DFT results

Compound; Symmetry; Theory; Calculated bandgap [eV]
cubic BiRhSe; P213; HSE06; 0.72